Calculated properties

transition-state theory on r²SCAN+rVV10 run on OH-terminated amorphous SiO₂ (4.1 OH nm⁻²), reaction [C4H10O2Si]H* + MoCl5 → [C4H10O2Si]MoCl4* + HCl at a full inhibitor layer of butyltrihydroxysilane (bound by Si(nBu)(OH)3 + H* → SiC4H11O2* + H2O; 2.8 per nm²), less one molecule per cell,, 1.45 nm² supercell, gas pressure 10 Pa (remark: not checked against measurements; an unconfirmed saddle; one patch of a glass that a learned potential made; the slab has a lower form; with estimated vibrations) finished: Arrhenius activation energy of the reaction from the adsorbed state (400 °C) = 1.14 eV, log10 of the prefactor of the reaction from the adsorbed state in s⁻¹ (400 °C) = 14.6, log10 of the rate constant of the reaction from the adsorbed state in s⁻¹ (400 °C) = 6.0, log10 of the reaction probability per collision (400 °C) = -2.4